{"compound": "Mg2VP3N8", "space_group": "R3", "method": "r2SCAN", "calculated density [g/cc]": 3.17, "energy above the lowest-energy combination of other phases [meV atom⁻¹]": 44, "cohesive energy per atom [eV per atom]": 4.91}